Simulation summary

ordered Sb2Se2.5S0.5, two-dimensional (2D) nanosheet by DFT (LDA) (remark: doubtful: the cell and its end members may not have kept one structure) => energy of mixing from Sb2S3 and Sb2Se3 as such sheets -3.935 meV/atom